Calculated properties

| Crystal | Symmetry | System | Functional | Remark | Result |
|---|---|---|---|---|---|
| Ag1 Pt3 Sn4 Sr2 | P$\bar{4}$m2 | - | rev-vdW-DF2 | - | density of states within about 0.4 eV of the Fermi level 0.458 states/eV per atom |
| Ni2 Pt1 Zn3 Zr3 | P31m | neutral vacancy on the zirconium sublattice (V$_{\mathrm{Zr}}$), 27-atom cell, μ$_i$ = μ$_i$(pure element) | r2SCAN | - | formation energy 2.47 eV |
| Cd7 Hg1 S6 Te2 | P3m1 | neutral vacancy on the sulfur sublattice (V$_{\mathrm{S}}$) (site 2 of 6), 48 atoms per supercell | r2SCAN | - | mean outward shift of the defect site's first shell of neighbours -0.371 Å; largest shift of a host atom 0.939 Å |
| Mn1 P1 Rb1 (100) surface | P4/nmm | film thickness 13.4 Å | r2SCAN | doubtful | density of states within about 0.2 eV of the Fermi level 0.562 states/eV per atom; spin polarisation near the Fermi level -2.90 % |